Calculated properties

formula	space group	method	result
Na6 O1 Te2	P-3m1, #164	derived from diffusion Monte Carlo on cohesion (with LDA's fixed nodes) and from the RPA on formation and cohesion (on r2SCAN's orbitals)	RPA underestimation of the cohesive energy 0.08 eV/atom
Br3 Cs2 O2 Rb5	I4/mmm, #139	diffusion Monte Carlo on cohesion (with LDA's fixed nodes)	E_coh (DMC) 2.87 eV/atom
(010)-oriented B1 C1 Mn2 Sc1 surface	Cmcm, #63	r²SCAN	surface formation energy 2.06 J m⁻²
La1 Si1	Cmcm, #63	r²SCAN	shear modulus of elasticity 45 GPa; Young's modulus of elasticity 110 GPa